We ran r²SCAN on ScPtAl (Pnma) and found that its root-mean-square Fermi speed ⟨v_F²⟩^(1/2) is 4.62 10⁵ m/s.

When orthorhombic Ca2NbO3N (Pca21, No. 29) is calculated with r²SCAN+rVV10, the E_form is -2.77 eV per atom.

As measured, RbAu (CsCl type, Pm-3m) has a density of 6.78 g/cm³. When orthorhombic rubidium auride (Cmcm, No. 63) is calculated with r²SCAN, the ρ is 6.51 g cm⁻³, the formation energy with respect to competing phases is -13 meV/atom and the energy of cohesion is 2.41 eV per atom.

When trigonal Lu2O2Te (P-3m1, No. 164) is calculated with HSE06, the calculated smallest direct band-gap energy E_g,dir is 1.19 eV.